TiMo3Si8 in Pm was studied in r2SCAN, where its mean atomic volume equals 14.3 Å3/atom.